Computed values

## Tc₂Al (I4/mmm)
r2SCAN meta-GGA results
heat of formation: -0.5 eV atom⁻¹

## C6O3N6 (P21), (11-1) surface
r2SCAN+rVV10 results
surface formation energy: 0.1 J/m^2

## monoclinic aluminum niobate
HSE06 hybrid DFT results
computed E_g (direct): 5.37 eV
computed energy gap including spin-orbit interaction: 5.12 eV

## N₂SeS₂O₂ (C2/c)
r2SCAN+rVV10 results
V/N: 17 Å³/atom